Simulation summary

Crystal; Space group; Theory; Result
ScGe6Te2; No. 166; r²SCAN+rVV10, harmonic; "lowest optical phonon at Γ (negative if imaginary) by r2SCAN 19 cm⁻¹; highest phonon at Γ without the LO shift by r2SCAN 290 cm⁻¹; lowest phonon among the waves that double the cell (negative if imaginary) by r2SCAN 9 cm⁻¹; most imaginary phonon (negative, or 0 if there is none) by r2SCAN 0 cm⁻¹; top of the phonon spectrum by r2SCAN 290 cm⁻¹; mean phonon frequency by r2SCAN 169 cm⁻¹"
Sr3Ca3CuNi4O15; P1; harmonic phonons (r²SCAN, with PBEsol+U's Born charges); "lowest optical phonon at Γ (negative if imaginary) by r2SCAN 91 cm⁻¹; highest phonon at Γ without the LO shift by r2SCAN 678 cm⁻¹; lowest phonon among the waves that double the cell (negative if imaginary) by r2SCAN 67 cm⁻¹; most imaginary phonon (negative, or 0 if there is none) by r2SCAN 0 cm⁻¹; top of the phonon spectrum by r2SCAN 691 cm⁻¹; mean phonon frequency by r2SCAN 347 cm⁻¹"
scandium hafnium silicide Sc3Hf2Si3; No. 193; r²SCAN, harmonic; "lowest optical phonon at Γ (negative if imaginary) by r2SCAN -24 cm⁻¹; highest phonon at Γ without the LO shift by r2SCAN 361 cm⁻¹; lowest phonon among the waves that double the cell (negative if imaginary) by r2SCAN -40 cm⁻¹; most imaginary phonon (negative, or 0 if there is none) by r2SCAN -40 cm⁻¹; top of the phonon spectrum by r2SCAN 361 cm⁻¹"
Ti-W-Fe-Al compound TiWFe4Al2; No. 123; r²SCAN, harmonic; "lowest optical phonon at Γ (negative if imaginary) by r2SCAN 174 cm⁻¹; highest phonon at Γ without the LO shift by r2SCAN 414 cm⁻¹; lowest phonon among the waves that double the cell (negative if imaginary) by r2SCAN 100 cm⁻¹; most imaginary phonon (negative, or 0 if there is none) by r2SCAN 0 cm⁻¹; top of the phonon spectrum by r2SCAN 435 cm⁻¹; mean phonon frequency by r2SCAN 274 cm⁻¹"
iron aluminum silicide FeAlSi; No. 43; r²SCAN, harmonic; "lowest optical phonon at Γ (negative if imaginary) by r2SCAN 142 cm⁻¹; highest phonon at Γ without the LO shift by r2SCAN 513 cm⁻¹; lowest phonon among the waves that double the cell (negative if imaginary) by r2SCAN 90 cm⁻¹; most imaginary phonon (negative, or 0 if there is none) by r2SCAN 0 cm⁻¹; top of the phonon spectrum by r2SCAN 513 cm⁻¹; mean phonon frequency by r2SCAN 280 cm⁻¹"
Cu2ZnGeO4; No. 122; r²SCAN, harmonic; "lowest optical phonon at Γ (negative if imaginary) by r2SCAN 32 cm⁻¹; highest phonon at Γ without the LO shift by r2SCAN 813 cm⁻¹; lowest phonon among the waves that double the cell (negative if imaginary) by r2SCAN 20 cm⁻¹; most imaginary phonon (negative, or 0 if there is none) by r2SCAN 0 cm⁻¹; top of the phonon spectrum by r2SCAN 831 cm⁻¹; mean phonon frequency by r2SCAN 342 cm⁻¹"
zirconium aluminum nitride Zr8Al5N4; No. 176; r²SCAN, harmonic; "lowest optical phonon at Γ (negative if imaginary) by r2SCAN 77 cm⁻¹; highest phonon at Γ without the LO shift by r2SCAN 542 cm⁻¹; lowest phonon among the waves that double the cell (negative if imaginary) by r2SCAN -42 cm⁻¹; most imaginary phonon (negative, or 0 if there is none) by r2SCAN -42 cm⁻¹; top of the phonon spectrum by r2SCAN 542 cm⁻¹"
BaLaPd4GeSi3; No. 123; r²SCAN, harmonic; "lowest optical phonon at Γ (negative if imaginary) by r2SCAN 71 cm⁻¹; highest phonon at Γ without the LO shift by r2SCAN 345 cm⁻¹; lowest phonon among the waves that double the cell (negative if imaginary) by r2SCAN 14 cm⁻¹; most imaginary phonon (negative, or 0 if there is none) by r2SCAN 0 cm⁻¹; top of the phonon spectrum by r2SCAN 345 cm⁻¹; mean phonon frequency by r2SCAN 153 cm⁻¹"